Simulation summary

Formula & Space group & Case & Theory & Result \\
\hline
W$_3$MoGeSi$_7$ & Cm, monoclinic & biaxial ε$_∥$ = +3.6%, (001) plane & DFT (r2SCAN) & lattice constant a 12.92 Å; lattice constant b 3.341 Å; lattice constant c 8.412 Å; density 8.785 g/cm³; mean distance to the nearest neighbour 2.600 Å; shortest distance from W to its first shell of neighbours 2.607 Å \\
Fe$_4$CoPtNi$_4$ & Pm, monoclinic & biaxial ε$_∥$ = +1.5%, (001) plane & DFT-PBE & lattice constant a 4.467 Å; lattice constant b 2.617 Å; lattice constant c 10.43 Å; density 9.789 g/cm³; mean distance to the nearest neighbour 2.521 Å; shortest distance from Ni to its first shell of neighbours 2.500 Å \\